Calculated properties

With r2SCAN with semicore states, we obtain for an O atom (bonded to 1 Ga and 2 Zn at 1.83 to 1.96 Å) in amorphous In-Ga-Zn-O (In:Ga:Zn = 1:3:6) (pristine structure from quench run 1) (remark: such values missed their lab check; a learned potential made the glass) a C_Q (e²qQ/h) of ¹⁷O of 5.65 MHz.